Computed values

According to DFT-PBEsol, LaLuNi6Cu4 (P6/mmm) has a polycrystalline shear wave velocity of 2.685 km s⁻¹ and a θD from the mean sound velocity of 373.8 K.
At the DFT-r2SCAN level, HfPt2Si2 (I4/mmm, no. 139) (in the HfNi2Si2 lattice) shows an average nearest-neighbour interatomic distance of 2.316 Å and a mean bond length between the Pt site and its 4 nearest neighbours of 2.314 Å.
According to DFT-r2SCAN, ordered AlP0.2Sb0.8 (I-4, no. 82) (+2.4% isotropic strain within the (001) plane) has an E_strain of 9.093 meV atom⁻¹ and a mean in-plane normal stress in the tension-positive convention of 2.154 GPa.
At the DFT-r2SCAN level, NiInCu2 (I-4m2, no. 119) shows a formation energy of 0.0 eV atom⁻¹.
At the HSE06+BSE level, LiBO2 (I-42d) shows a 589 nm refractive index with excitonic contributions included of 1.765.
At the DFT-HSE06 level, Ba4Zn4SiGePb2 (Imm2, no. 44) shows a formation energy of -0.5 eV atom⁻¹.
According to DFT-r2SCAN, CdAc2O4 (I4/mmm, no. 139) (in the MgAc2O4 lattice) has a DOS within ~0.2 eV of EF of 0.058 states/eV per atom.
At the DFT-PBEsol level, Y2ZrC3 (I4/mmm) shows a DOS within ~0.2 eV of EF of 0.614 states/eV per atom, a G_Hill of 90.18 GPa, an E_VRH of 226.9 GPa, an elastic constant C11 of 277.4 GPa, an elastic constant C12 of 107.1 GPa and an elastic constant C13 of 84.16 GPa.
According to SevenNet-l3i5 (machine-learned potential), Co4Al4Si3Ge (I4mm, no. 107) has a volume of 14 Å3/atom.
According to DFT (LDA), PtNi3Ge2 (P4mm, no. 99) has a formation energy of -0.4 eV atom⁻¹.
According to DFT-r2SCAN, IrRh5Co4 (Cmmm) (remark: not the ground state; doubtful) has a G_Hill of 101.1 GPa, an E_VRH of 263.1 GPa, a highest phonon frequency at q = 0 for the cell used in the calculation of 241.8 cm^-1, a mixing energy relative to Rh3Co2 and Ir3Co2 in the I4/mmm structure of 8.599 meV atom⁻¹, a Poisson's ratio from the Hill-averaged bulk and shear moduli of 0.301 and a polycrystalline longitudinal elastic wave velocity vl of 5.434 km s⁻¹.
According to r2SCAN+SOC, In3BPSb3 (R3m, no. 160) has a volume of 28 Å3/atom.
At the DFT-PBEsol level, K4SiGeP4 (I222, no. 23) shows a calculated lowest direct band-gap energy E_dir of 1.398 eV.
According to mBEEF, famatinite Cu3SbS4 (I-42m) (+2% uniaxial strain along [100]) has a DOS within ~0.2 eV of EF of 0.166 states/eV per atom.
According to DFT-r2SCAN, ordered Ge0.5Si3.5C (R3m, no. 160) has a θD from the mean sound velocity of 646.8 K.
At the PET-MAD-S 1.6 (machine-learned potential) level, ordered Cu3In0.5Ga0.5 (P-6m2, no. 187) shows a softest optical mode frequency at q = 0 (negative if unstable) of 97.01 cm^-1.